- GaAl2PAs2 [P3m1], [0001] axis strained uniaxially by +1%: GFN1-xTB (tight binding) E(ε) − E(0) 0.716 meV per atom, σ (uniaxial, tension positive) 1.001 GPa
- MgZnTe2 [P3m1], +2% biaxial strain in the (0001) plane: PET-OMat-S (machine-learned potential) E(ε) − E(0) 5.501 meV per atom, mean in-plane normal stress in the tension-positive convention 1.357 GPa
- InGaAsSb [Pm], +3% [100]/[010] shear strain: PBE E(ε) − E(0) 2.117 meV per atom, τ_shear 0.787 GPa
- strontium titanate [Amm2], biaxial ε∥ = +1%, (010) plane: PBE E(ε) − E(0) 2.092 meV per atom, mean in-plane normal stress in the tension-positive convention 2.943 GPa